{"formula": "Ba-Zn-Sn compound Ba2ZnSn", "sg": "Fm-3m, No. 225", "xc": "r²SCAN", "remark": "doubtful: it includes the strain energy of another functional's geometry", "ΔEf [eV atom⁻¹]": -0.5}
{"formula": "Li3PSe4 (lithium tetraselenophosphate)", "sg": "Pmn2_1, No. 31", "xc": "LDA", "remark": "doubtful: it includes the strain energy of another functional's geometry", "ΔEf [eV atom⁻¹]": -0.8}